Computed values

intermediate formed en route from PtCl2(CO)2 and Si2H6 to Pt(SiH3)Cl(CO)2 and SiH3Cl in the gas phase, singlet spin state, its reacting bonds limited to the old platinum–chlorine and the new platinum–silicon
functional: ωB97X-D3(BJ)
entropy at 298 K and 1 bar relative to the separated reactants: -147.1 J/(mol K)
Pt-Si distance (additional bond between the two reactants): 2.37 Å
Pt-Si Mayer bond order (additional bond between the two reactants): 0.73
Cl-Si distance (additional bond between the two reactants): 4.80 Å
Cl-Si Mayer bond order (additional bond between the two reactants): 0.15
total Hirshfeld charge on the first reactant's atoms: 0.04 e

fragmentation of surface-bound NH into adsorbed H and N atoms on the Ni-terminated (100) facet of δ-Ni2Si (Miller indices for b < a < c)
functional: rev-vdW-DF2
remark: this method missed its lab check
activation barrier from the adsorbed reactant: 1.45 eV

hydroxylated α-Al2O3(0001) slab carrying 15.3 bridging OH groups per square nanometer of surface, C atom (in C8H8O2Ru; bonded to 2 H and 2 C; one of 2 alike) of the adsorbed product of the step Ru(chd)(CO)3 → Ru(chd)(CO)2* + CO (chd = 1,3-cyclohexadiene), at a coverage of 0.73/nm²
functional: PBEsol ΔSCF on r2SCAN+rVV10 geometries
remark: its lab check passed, but had no case like this; the product may have lower forms
core-level C 1s binding energy (from the vacuum level of the adsorbate-free surface, calibrated to one measured line): 289.28 eV

polar Pca2₁ phase of ZrO2 with 9.38 cat.% Ge, mechanically free, single SQS configuration Zr29Ge3O64, uniform polarization flip, spacer layers turn polar and polar layers turn into spacers
functional: HSE06 on r2SCAN+rVV10 geometries
remark: the polar phase is strongly distorted
computed band gap (at the transition state): 5.7 eV

polar Pca2₁ ZrO2 containing Sc on 6.25% of cation sites together with compensating O-site vacancies on 1.56% of O sites, one Zr30Sc2O63 quasi-random supercell as a single-domain (001) film, equibiaxial strain of -3%, Voigt axes set with 1 on the long axis and 3 on the polarization vector counted from the fluorite structure
functional: DFT-PBEsol
remark: not checked against measurements
piezoelectric constant e31: -0.16 C/m²
piezoelectric constant e32: -1.98 C/m²
piezoelectric constant e15: 0.07 C/m²
piezoelectric constant e24: 0.98 C/m²

bilayer HfSe2 (parallel, AbC BcA stacking), stacking listed bottom to top, anions in uppercase
functional: rev-vdW-DF2 with spin-orbit coupling
remark: not checked against measurements
valence band maximum relative to the vacuum above (at Γ): -5.436 eV
share of the valence band maximum on layer 1 from the bottom: 50 %
share of the valence band maximum on layer 2 from the bottom: 50 %
conduction band minimum relative to the vacuum above (at M): -5.257 eV
share of the conduction band minimum on layer 1 from the bottom: 50 %
share of the conduction band minimum on layer 2 from the bottom: 50 %

gas-phase reaction NiCl2(OMe2) → NiCl2 + Me2O
functional: a collision-limit estimate on ωB97M(2)//PBE0-D3(BJ)
remark: not checked against measurements
log10 of an upper bound on the high-pressure rate constant in s⁻¹ (200 °C): 7.0
log10 of an upper bound on the high-pressure rate constant in s⁻¹ (300 °C): 8.7
log10 of an upper bound on the high-pressure rate constant in s⁻¹ (400 °C): 9.8

aluminum nitride, B_Al-V_Al associate, charge 0, spin 3/2, about C1 symmetry, nucleus: N with 3 Al at 1.85 Å, 3.42 Å from the atom with the most spin
functional: r2SCAN on HSE06 geometries
remark: in a test radical the isotropic part was over 25% off the all-electron value
isotropic ¹⁴N hyperfine coupling a: 13.4 MHz
axial ¹⁴N hyperfine coupling b (A∥ = a + 2b): 7.48 MHz

reaction Ru(EtCp)(dmpd)* → Ru(EtCp)* + dmpd* on Ru(0001) precovered with 10.1 H per nm², 1.59 nm² cell, dmpd: 2,4-dimethylpentadienyl
functional: harmonic transition-state theory on r2SCAN+rVV10//rev-vdW-DF2
remark: the same calculation in rev-vdW-DF2 missed its lab check on clean surfaces' barriers; the search may have missed a lower arrangement of the layer; only an estimate, as no saddle converged; may be too fast, as any rise to the separated fragments isn't counted; further bonds break past the saddle
log10 of the forward rate constant in s⁻¹ (200 °C): 7.4
log10 of the forward rate constant in s⁻¹ (300 °C): 8.4
log10 of the forward rate constant in s⁻¹ (400 °C): 9.1

GaN (wurtzite), Li content 8.33% and P content 8.33% of cation sites, zero stress, one Ga40Li4P4N48 special quasirandom structure (SQS), single-domain
functional: DFT-HSE06
remark: not checked against measurements; functionals disagree widely
piezoelectric constant e33: 0.31 C/m²

gas-phase dissociation PhCHO → Ph + HCO, parent molecule: benzaldehyde
functional: B2GP-PLYP-D3(BJ)//ωB97X-D3(BJ)
remark: not checked against measurements
bond dissociation energy at 0 K: 4.20 eV

amorphous phase of In2O3, reaction In-O + HF → In-F + H-O of one molecule with one In-O bond, one 2.24 Å bond, chosen for its low-lying saddle point, between the attacked In (bonded to 5 O) and the leaving O (bonded to 4 In, at 97°, 101° and 135° to the bond)
functional: rev-vdW-DF2 on r2SCAN+rVV10 geometries
remark: the same calculation in r2SCAN+rVV10 missed its lab check on reaction energies; a learned potential made the glass; other bonds change too; the search is unsure in glasses with a metal; the molecule falls apart with no barrier
reaction energy (from the free gas and the empty glass, negative if favourable): -0.33 eV

clean Si(001)-2×1, with one Sn atom just under the site, reaction AsH3(g) → AsH2* + H* (dissociative adsorption) at the two atoms of one dimer (bare Si and bare Si), 2.36 nm² cell
functional: HSE06-D3(BJ)//r2SCAN+rVV10
remark: r2SCAN+rVV10 missed its lab check on barriers; the adsorbed state is at another site
activation barrier (from the adsorbed state): 0.71 eV

amorphous Ga-Zn oxide (Ga:Zn = 2:1), O atom (bonded to 1 Ga and 3 Zn; 2.83 Å from the defect) at an O vacancy holding one H (charge -1; as H on metal; the missing O was bonded to 2 Ga and 1 Zn; nearest metals Ga at 1.4 Å, Zn at 1.5 Å, Ga at 2.1 Å, Zn at 3.1 Å and Ga at 3.3 Å)
functional: LAK on r2SCAN geometries
remark: such values missed their lab check; a learned potential made the glass; metals trap two of the electrons, and in HSE06 such forms are almost never as stable as charge +1
quadrupole coupling C_Q of ¹⁷O: -1.87 MHz

amorphous Si3N4 surface with 4.3 F atoms and 4.3 NH groups per nm², reaction N-H* + MoCl5 → N-MoCl4* + HCl, 1.16 nm² supercell, gas pressure 10 Pa
functional: transition-state theory on HSE06-D3(BJ)//r2SCAN+rVV10
remark: r2SCAN+rVV10 missed its lab check on sticking probabilities; its edge-sharing tetrahedra may be unusually reactive; one patch of a glass that a learned potential made; the slab has a lower form
Arrhenius activation energy of the reaction from the adsorbed state (250 °C): 0.77 eV
log10 of the rate constant of the reaction from the adsorbed state in s⁻¹ (250 °C): 5.7
log10 of the reverse rate constant in s⁻¹ (250 °C): 3.2
log10 of the reaction probability per collision (250 °C): -1.9

GaSb in F-43m, antiphase boundary on (110), under 2% tensile biaxial strain in the plane
functional: DFT-r2SCAN
remark: not checked against measurements
fault energy: 182 mJ/m²

bare Rh(111), C atom (bonded to 3 H and O) of intact adsorbed SiMe3(OMe), coverage 1.01 per nm²
functional: r2SCAN+rVV10
shortest bond length C-H: 1.09 Å
longest bond length C-H: 1.10 Å
bond length C-O: 1.43 Å
height above the adsorbate-free surface's top heavy atom: 2.8 Å

a-InGaZnO4 surface with an areal OH density of 6.9 × 10¹⁴ cm⁻², reaction O-H* + SiCl4 → O-SiCl3* + HCl (first ligand exchange), 1.16 nm² supercell
functional: r2SCAN+rVV10
remark: one patch of a glass that a learned potential made
length of the new Si-O bond in the product: 1.58 Å

O_i defect in amorphous In-Ga oxide, cation ratio In:Ga = 2:1, at a site where it rests at charge 0 as a peroxide ion, with O bonded to In at 2.14 Å, In at 2.15 Å, and O bonded to In at 2.27 Å, In at 2.28 Å, In at 2.63 Å, Fermi level at the conduction band minimum, against ½O2
functional: DFT-r2SCAN
remark: a learned potential made the glass; not checked against measurements, and a related check on crystals missed; a single hole may be bound too weakly; one site in one model; a lower form of another sort isn't counted
formation energy (charge -1): 0.46 eV

amorphous indium gallium zinc oxide with an atomic ratio of In:Ga:Zn = 1:4:1, Ga atom (neighbours O at 1.85, 1.85 and 1.89 Å; nearest metal Ga at 2.96 Å; 1.71 Å from the defect) with the most spin in its sphere at an O vacancy (charge +1; the missing O was bonded to 1 In and 2 Ga; nearest metals Ga at 1.7 Å, Ga at 2.2 Å, In at 2.5 Å, Ga at 3.1 Å and Ga at 3.4 Å)
functional: LAK on r2SCAN geometries
remark: a learned potential made the glass; this form is never the stable one in HSE06
net s spin on the atom (in its PAW sphere): 0.133 electrons
net p spin on the atom (in its PAW sphere): 0.115 electrons
net d spin on the atom (in its PAW sphere): 0.007 electrons

GaN (P63mc) with Cd on 1.39% of the Ga sites (6.1×10²⁰ cm⁻³), periodic array of neutral dopants, at the undoped r2SCAN lattice, no spin-orbit coupling
functional: TASK on r2SCAN geometries
remark: not checked against measurements; its carriers are neither clearly free nor bound
magnetic moment per dopant: 0.68 μB
magnetic moment on Cd: 0.03 μB
magnetic moment on Cd's neighbors: 0.26 μB

the reactant complex of the gas-phase protolysis Ir(MeCp)(cod) + HCl → Ir(cod)Cl + MeCpH, singlet; MeCpH: 1-methylcyclopentadiene, cod: 1,5-cyclooctadiene
functional: ωB97X-D3(BJ)
H-C distance (bond that the reaction forms): 2.72 Å
H-C Mayer bond order (bond that the reaction forms): 0.00

amorphous SiO2 film surface with an areal OH density of 4.1/nm², inhibitor layer of hexanethiol (bound by HexSH + OH* → C6H13S* + H2O), 1.45 nm² supercell
functional: optB88-vdW//r2SCAN+rVV10
remark: r2SCAN+rVV10 missed its lab check on layers' densities and losses; one patch of a glass that a learned potential made; the full layer is unfavourable at 200 °C and 100 Pa; the slab has a lower form; this layer may not form
reaction energy per added molecule (from 2.8 to 3.4 per nm²): 0.09 eV
reaction energy per added molecule (from 3.4 to 4.1 per nm²): 0.84 eV

gas-phase dissociative electron attachment e⁻ + P(tBu)Cl2 → PCl2⁻ + tBu
functional: ωB97M-V//ωB97X-D3(BJ)
remark: not checked against measurements
thermochemical threshold energy at 0 K: 1.16 eV

amorphous TiO2 with 4.1 OH per nm², MoO2Cl2 adsorbed on a full inhibitor layer of acetic acid (bound by AcOH + OH* → C2H3O2* + H2O; 4.1 per nm²), less one molecule per cell,, 1.46 nm² cell
functional: transition-state theory on optB88-vdW//r2SCAN+rVV10
remark: not checked against measurements; one patch of a glass that a learned potential made; with estimated vibrations
Arrhenius activation energy of molecular desorption (400 °C): 0.97 eV
log10 of the rate constant of molecular desorption in s⁻¹ (250 °C): 8.5
log10 of the rate constant of molecular desorption in s⁻¹ (400 °C): 10.6
log10 of the rate constant of molecular desorption in s⁻¹ (550 °C): 11.9

gas-phase ion-pair formation e⁻ + GaCl2(OiPr) → GaCl(OiPr)⁺ + Cl⁻ + e⁻
functional: PBE0-D3(BJ)//ωB97X-D3(BJ)
remark: not checked against measurements
thermochemical threshold energy at 0 K: 8.07 eV

clean (100) surface of TiN, reaction GaCl3 → GaCl2* + Cl*, 1.16 nm² supercell
functional: optB88-vdW//r2SCAN+rVV10
remark: r2SCAN+rVV10 missed its lab check on barriers; a higher saddle may lie on the way; other bonds change too; the adsorbed molecule has a nearly broken bond; the saddle may be that of another motion
activation barrier (from the adsorbed state): 0.50 eV

amorphous-phase HfF4, reaction Hf* + 4 F* + 4 Al(CH3)3(g) → Hf vacancy + Hf(CH3)4(g) + 4 AlF(CH3)2(g) at a top Hf atom (originally bonded to 6 F), 1.39 nm² surface cell
functional: rev-vdW-DF2//r2SCAN+rVV10
remark: r2SCAN+rVV10 missed its lab check on which materials etch; one site of one small amorphous model
overall reaction energy per atom removed: 3.43 eV

gaseous Rh(C2H4)2Cp, 10 Pa in N2 diluent (100 Pa)
functional: unimolecular rate theory on PBE0-D3(BJ)
remark: the same calculation in ωB97M-V missed its lab check on main-group rates
log10 of an upper bound on the total one-step unimolecular decomposition rate in s⁻¹ (100 °C): -5.8
log10 of an upper bound on the total one-step unimolecular decomposition rate in s⁻¹ (200 °C): -0.7
log10 of an upper bound on the total one-step unimolecular decomposition rate in s⁻¹ (300 °C): 2.6
log10 of an upper bound on the total one-step unimolecular decomposition rate in s⁻¹ (400 °C): 4.8
temperature at which an upper bound on the total one-step unimolecular decomposition rate reaches 0.01 s⁻¹: 170 °C

the reaction SiCl2I* → SiClI* + Cl* on Si-terminated NiSi2(111)
functional: optB88-vdW//rev-vdW-DF2
remark: not checked against measurements
reaction energy (each species adsorbed separately): 0.00 eV

bare Ru(0001) versus bare amorphous Al2O3, initial uptake of bis(ethylcyclopentadienyl)ruthenium with no inhibitor, precursor at 10 Pa
functional: transition-state theory on optB88-vdW//r2SCAN+rVV10 (no better than guessing on published processes)
remark: r2SCAN+rVV10 missed its lab check on sticking probabilities; first steps on ideal surfaces, not a film's selectivity; one patch of a glass that a learned potential made; the limits are for a further step that takes 1 s or no time; this approach missed its lab check on selectivity; uptake on Ru(0001) may be too high; uptake on bare Al2O3 may be too high
lower limit of log10 of the uptake rate on Ru(0001) over that on bare Al2O3 (250 °C): 0.0
lower limit of log10 of the uptake rate on Ru(0001) over that on bare Al2O3 (350 °C): 8.0
upper limit of log10 of the uptake rate on Ru(0001) over that on bare Al2O3 (250 °C): 17.4
upper limit of log10 of the uptake rate on Ru(0001) over that on bare Al2O3 (350 °C): 17.4

TiSi in Pnma, P on Si's site
functional: DFT-PBEsol
remark: not checked against measurements
formation energy relative to that of P's most stable site (extreme Ti-rich limit, where a native defect costs no energy): 0.00 eV
formation energy relative to that of P's most stable site (extreme Si-rich limit, where a native defect costs no energy): 0.00 eV
formation energy relative to that of P's most stable site (chemical potentials midway between their two extremes): 0.00 eV